DFT (r2SCAN) predicts that Sr₂Ir₂Ge [C2/c] has a modulus of the iridium nuclear quadrupole coupling e²Qq/h of 421 MHz and a maximum iridium nuclear quadrupole resonance (NQR) frequency of 227 MHz.

DFT (r2SCAN) gives HfIr₂Au [P4/mmm] a modulus of the iridium nuclear quadrupole coupling e²Qq/h of 169 MHz, a maximum iridium nuclear quadrupole resonance (NQR) frequency of 84.7 MHz, a Vzz(Au) of -3.59 ×10²¹ V/m², an Au quadrupolar asymmetry parameter ηQ of 0.00, a modulus of the gold nuclear quadrupole coupling e²Qq/h of 47.5 MHz and a maximum gold nuclear quadrupole resonance (NQR) frequency of 23.7 MHz.

r2SCAN+rVV10 gives SrAuScTe₃ [Pnma] a modulus of the gold nuclear quadrupole coupling e²Qq/h of 78.4 MHz and a maximum gold nuclear quadrupole resonance (NQR) frequency of 39.2 MHz.

DFT (r2SCAN) gives SrIrIn₂Ga₂ [Pmma] a modulus of the iridium nuclear quadrupole coupling e²Qq/h of 66.0 MHz and a maximum iridium nuclear quadrupole resonance (NQR) frequency of 33.0 MHz.

r2SCAN+U predicts that MnIrAsO6 [P-31c] has a modulus of the iridium nuclear quadrupole coupling e²Qq/h of 19.8 MHz and a maximum iridium nuclear quadrupole resonance (NQR) frequency of 9.88 MHz.

r2SCAN+rVV10 predicts that RbHgTaBr₆ [P-31c] has a modulus of the mercury nuclear quadrupole coupling e²Qq/h of 24.9 MHz and a maximum mercury nuclear quadrupole resonance (NQR) frequency of 12.5 MHz.

DFT (r2SCAN) gives BaAu2Ge2 [I4/mmm] a modulus of the gold nuclear quadrupole coupling e²Qq/h of 16.2 MHz and a maximum gold nuclear quadrupole resonance (NQR) frequency of 8.11 MHz.

DFT (r2SCAN) predicts that BaAuSF [Cmme] has a modulus of the gold nuclear quadrupole coupling e²Qq/h of 566 MHz and a maximum gold nuclear quadrupole resonance (NQR) frequency of 303 MHz.

r2SCAN+rVV10 predicts that Tl₂CuHgBr₅ [Cmc2₁] has a modulus of the mercury nuclear quadrupole coupling e²Qq/h of 80.8 MHz and a maximum mercury nuclear quadrupole resonance (NQR) frequency of 42.6 MHz.

DFT (r2SCAN) gives Y₂RuIrGe₂ [Pmc2₁] a modulus of the iridium nuclear quadrupole coupling e²Qq/h of 165 MHz and a maximum iridium nuclear quadrupole resonance (NQR) frequency of 83.8 MHz.

DFT (r2SCAN) gives Sr₂AuF₆ [Cmce] a modulus of the gold nuclear quadrupole coupling e²Qq/h of 27.4 MHz and a maximum gold nuclear quadrupole resonance (NQR) frequency of 14.4 MHz.

DFT (r2SCAN) gives ZrIrIn5 [P4/mmm] a modulus of the iridium nuclear quadrupole coupling e²Qq/h of 125 MHz and a maximum iridium nuclear quadrupole resonance (NQR) frequency of 62.3 MHz.